Computed values

Br2CsFPb in P4/mmm
functional: rev-vdW-DF2
cell volume per atom: 35.9 Å^3/atom

GaGe2SbTe5 in P3m1
functional: DFT-LDA
cell volume per atom: 27.0 Å^3/atom

MnIr6Ni5 in P4/mmm
functional: DFT (PBE)
cell volume per atom: 12.8 Å^3/atom

PbTi2HfS6 (lead titanium hafnium sulfide) in P4/mmm
functional: PET-OMAD-S (machine-learned potential)
cell volume per atom: 19.4 Å^3/atom